Q: What does HSE give for the vacancy-carbon pair (VB–CB) in h-boron nitride (P6_3/mmc, No. 194) (at the measured lattice, charge 0, spin 1, about Cs symmetry, nucleus: N with 2 B at 1.40 Å, with the most spin) (remark: not fully relaxed)?
A: The smallest-magnitude principal value of the ¹⁴N hyperfine tensor is 23.6 MHz, the principal component of A(¹⁴N) with the second-largest magnitude is 25.5 MHz, the A(¹⁴N) principal value (largest in magnitude) is 83.2 MHz and the core-polarization contribution to the ¹⁴N isotropic hyperfine coupling constant is -19.4 MHz.

Q: What does HSE give for the lithium-hafnium pair (LiAl–HfAl) in wurtzite aluminum nitride (charge +1, spin 1, about Cs symmetry, nucleus: N with 4 Al at 1.87 to 1.90 Å, 2.91 Å from the atom with the most spin, mean of 2 alike)?
A: The smallest-magnitude principal value of the ¹⁴N hyperfine tensor is 0.27 MHz, the principal component of A(¹⁴N) with the second-largest magnitude is 0.28 MHz, the A(¹⁴N) principal value (largest in magnitude) is 4.35 MHz and the core-polarization contribution to the ¹⁴N isotropic hyperfine coupling constant is -1.26 MHz.

Q: What does HSE give for the scandium-manganese pair (ScGa–MnGa) in wurtzite gallium(III) nitride (P6_3mc, No. 186) (charge -1, spin 5/2, about Cs symmetry, nucleus: N with 3 Ga at 1.90 to 1.91 Å and 1 Mn at 2.07 Å, 2.07 Å from the atom with the most spin)?
A: The smallest-magnitude principal value of the ¹⁴N hyperfine tensor is 0.93 MHz, the principal component of A(¹⁴N) with the second-largest magnitude is 0.95 MHz, the A(¹⁴N) principal value (largest in magnitude) is 1.87 MHz and the core-polarization contribution to the ¹⁴N isotropic hyperfine coupling constant is -0.25 MHz.

Q: What does HSE give for N on O's site next to O on N's site in Si2N2O (Cmc21) (charge +1, spin 1/2, about C1 symmetry, nucleus: N with 3 Si at 1.72 Å, 2.68 Å from the atom with the most spin)?
A: The smallest-magnitude principal value of the ¹⁴N hyperfine tensor is 4.69 MHz, the principal component of A(¹⁴N) with the second-largest magnitude is 4.80 MHz, the A(¹⁴N) principal value (largest in magnitude) is 14.6 MHz and the core-polarization contribution to the ¹⁴N isotropic hyperfine coupling constant is -3.03 MHz.